## LiAg₂Cd(110) slab in Fm-3m, 7.0 Å slab
PET-MAD-S 1.6 (machine-learned potential) results
surface energy σ: 0.75 J/m^2

## Mo₃CrN₄(10-10) slab in P-3m1, 4.9 Å slab
DFT-r2SCAN results
remark: doubtful
surface energy σ: 1.75 J/m^2

## Cd₃S₂Se(11-20) slab in P-3m1, 3.9 Å slab
DFT-r2SCAN results
surface energy σ: 0.49 J/m^2

## Ti3AlN4 in P3m1, (11-20) surface, 4.8 Å film
rev-vdW-DF2 results
remark: doubtful: it includes the strain energy of another functional's geometry
surface energy σ: 1.77 J/m^2

## Ga₂AlAs₃(11-20) slab in P3m1, 8.0 Å slab
DFT (LDA) results
remark: doubtful: it includes the strain energy of another functional's geometry
surface energy σ: 0.83 J/m^2

## PdNiGeSi(110) slab in Pmm2, 7.0 Å slab
DFT-PBE results
remark: doubtful: it includes the strain energy of another functional's geometry
surface energy σ: 0.82 J/m^2

## C40 NbSi2 in P6422, (0001) surface, 8.8 Å film
DFT-PBE results
surface energy σ: 2.25 J/m^2

## TiSe(001) slab in Pnma, 6.2 Å slab
DFT-PBEsol results
surface energy σ: 1.02 J/m^2